DFT results

One H2O molecule in amorphous organosilicate dielectric (SiCOH) containing one -CH3 group per silicon atom (simulated as Si22C22O33H66) (one amorphous cell, at the diffusion path's bottleneck, nearest atom 1.65 Å from its center in the gas-free matrix, minimum penetrant–matrix distance H–H 2.07 Å) was studied in r2SCAN+rVV10 (remark: not checked against measurements; the glass is a bond-switching model; a lower path may be missing), where its barrier to permeation (highest point of the easiest path through the glass, relative to the free gas) equals -0.14 eV, its barrier to diffusion (highest point of the easiest path through the glass, relative to the lowest site) equals 0.44 eV and its zero-point correction to the barrier to permeation equals 0.07 eV.
Within PBE0-D3(BJ)//ωB97X-D3(BJ), the gas-phase dissociation Ta(NtBu)(NEtMe) → Ta(NEtMe) + NtBu (remark: not checked against measurements) is found to have a bond dissociation energy at 0 K of 5.83 eV.
Within DFT-r2SCAN, an O atom (bonded to 1 In and 2 Ga; 2.47 Å from the defect) at interstitial H (charge -1; as H on metal; nearest metals In at 1.9 Å, Ga at 2.0 Å, Ga at 2.1 Å, Ga at 2.8 Å and Zn at 3.4 Å) in amorphous In-Ga-Zn oxide (In:Ga:Zn = 4:2:3) (remark: not checked against measurements; a learned potential made the glass; usually not the lowest form at this charge; without the cell's charged background, about 0.2 eV higher per unit of positive charge; with the core hole its sign may differ) is found to have an initial-state O 1s binding-energy shift (relative to its element's mean in the defect-free film) of -0.33 eV and an initial-state O 1s binding-energy shift (relative to the same atom without the defect) of -0.13 eV.
Si3Ge (P-4m2) doped with bismuth to 7.5×10²⁰ cm⁻³ (6.25% of the germanium sites) (non-SOC calculation, ordered alloy host at its undoped r2SCAN lattice constants, periodic neutral impurity array) was studied in TASK on r2SCAN geometries (remark: not checked against measurements), where its Fermi level above the conduction band edge (undoped host with as many electrons in rigid bands) equals 0.456 eV and its density of states at the Fermi level (undoped host with as many electrons in rigid bands) equals 4e+21 per eV per cm³.
Within transition-state theory with Eckart tunneling on r2SCAN-D4//ωB97X-D3(BJ), the ligand-exchange pathway from MoOCl4 + Al(C2H5)3 to MoO(C2H5)Cl3 + Al(C2H5)2Cl in the gas phase (remark: not checked against measurements; overstated, as the saddle lies below the reactants) is found to have a log10 of the rate constant in cm³ molecule⁻¹ s⁻¹ (100 °C, high-pressure limit) of -12.5, a log10 of the rate constant in cm³ molecule⁻¹ s⁻¹ (200 °C, high-pressure limit) of -13.2, a log10 of the rate constant in cm³ molecule⁻¹ s⁻¹ (300 °C, high-pressure limit) of -13.7 and a log10 of the rate constant in cm³ molecule⁻¹ s⁻¹ (400 °C, high-pressure limit) of -14.0.
The reaction H2Se(g) → SeH* + H* (dissociative adsorption) at two bonded surface atoms (bare Si and bare Si) on otherwise H-covered Si(110) (1.25 nm² cell) was studied in rev-vdW-DF2//r2SCAN+rVV10 (remark: r2SCAN+rVV10 missed its lab check on barriers), where its activation barrier (from the adsorbed state) equals 0.06 eV, its transition-state energy (relative to the separated reactants) equals -0.73 eV and its reverse barrier equals 1.91 eV.
the bond scission of adsorbed POF3 that gives PF3* and O* on rhodium (211) was studied in r2SCAN+rVV10//rev-vdW-DF2 (remark: not checked against measurements; the slab's lower magnetic state isn't used), where its reaction energy (each species adsorbed separately) equals -0.47 eV.
gaseous CoCl2(NH2Me) was studied in PBE0-D3(BJ), where its dipole moment equals 5.99 D, its HOMO energy equals -7.56 eV, its calculated HOMO-LUMO gap equals 5.01 eV, its zero-point energy equals 183.6 kJ/mol, its standard entropy at 298 K equals 402 J/(mol K) and its harmonic wavenumber of the strongest infrared band equals 443 cm-1.
Within ωB97M-V//ωB97X-D3(BJ), the gas-phase dissociation Nb(O)Me⁻ → NbO⁻ + CH3 (remark: not checked against measurements; a ground state's spin is unsure) is found to have a dissociation energy at 0 K of 2.46 eV.
Within r2SCAN+rVV10, the reaction Ru(tmm)(CO)3 → RuC7H6O3* (in which the surface's Si-N bond parts; Ru(tmm)(CO)3 = tricarbonyl(trimethylenemethane)ruthenium) on amorphous Si3N4 bearing 4.3 fluorine atoms and 4.3 NH groups per square nanometer (1.16 nm² surface unit cell) (remark: this method missed its lab check on barriers; its edge-sharing tetrahedra may be unusually reactive; one patch of a glass that a learned potential made; the slab has a lower form) is found to have an activation barrier (from the adsorbed state) of 1.99 eV and a transition-state energy (relative to the separated reactants) of 1.31 eV.
A vacancy of O in beta-Ga2O3 (C2/m) (on the O site with 3 Ga neighbours at a mean 1.91 Å, net spin 1 μB at charge +1 and 0 μB at charge 0, in a metastable form at charge 0) was studied in DFT-r2SCAN (remark: one charge is never the lowest (negative U); the host also self-traps holes; such energies were too low in their lab check), where its vertical emission energy if radiative (hole capture at charge 0) equals 0.63 eV and its vertical photoionization energy (hole release from charge +1) equals 2.96 eV.
The initial uptake of bis(cyclopentadienyl)ruthenium after the inhibitor bis(dimethylamino)dimethylsilane (100 Pa; a layer with a one-molecule gap in each cell wherever it stays) on TiN(100) (bare) versus OH-terminated a-SiO2 at 4.1 per nm² (precursor gas at 10 Pa) was studied in transition-state theory on r2SCAN+rVV10 (no better than guessing on published processes) (remark: this method missed its lab check on sticking probabilities; first steps on ideal surfaces, not a film's selectivity; one patch of a glass that a learned potential made; the limits are for a further step that takes 1 s or no time; the slab has a lower form; this approach missed its lab check on selectivity; uptake on SiO2 may be too high; uptake on TiN(100) is rough), where its lower limit of log10 of the uptake rate on TiN(100) over that on SiO2 (350 °C) equals 9.3 and its upper limit of log10 of the uptake rate on TiN(100) over that on SiO2 (350 °C) equals 13.4.